compound; theory; remark; result
diffusion of phosphorus along the Σ3 (111)[1-10] symmetrical tilt grain boundary in face-centered cubic rhodium; RPBE; the same calculation in r2SCAN missed its lab check; "activation energy including any defect formation (along [1-10]) 1.70 eV; activation energy including any defect formation (along [11-2]) 1.70 eV; activation energy in the easiest direction minus the bulk's -0.19 eV; activation energy in the easiest direction minus the bulk's, plus the segregation energy -0.27 eV"
Cu diffusion along the (10-11)[1-210] symmetric tilt grain boundary in hcp Ru; GGA-PBEsol; the same calculation in r2SCAN missed its lab check; "activation energy including any defect formation (along [1-210]) 4.09 eV; activation energy including any defect formation (along [10-1-2]) 4.76 eV; activation energy in the easiest direction minus the bulk's -0.93 eV; activation energy in the easiest direction minus the bulk's, plus the segregation energy -1.49 eV"
Hf diffusion along the Σ5 (310)[001] symmetric tilt grain boundary in fcc Cu; r²SCAN; "this method missed its lab check; may depend on the cell's width"; "activation energy including any defect formation (along [001]) 2.02 eV; activation energy including any defect formation (along [1-30]) 2.21 eV; activation energy in the easiest direction minus the bulk's 0.37 eV; activation energy in the easiest direction minus the bulk's, plus the segregation energy -1.14 eV"
B diffusion along the Σ3 (110) twist grain boundary in bcc Mo; GGA-PBEsol; the same calculation in r2SCAN missed its lab check; "activation energy including any defect formation (along [1-12]) 1.63 eV; activation energy including any defect formation (along [1-1-1]) 1.92 eV; activation energy in the easiest direction minus the bulk's 0.40 eV; activation energy in the easiest direction minus the bulk's, plus the segregation energy -0.84 eV"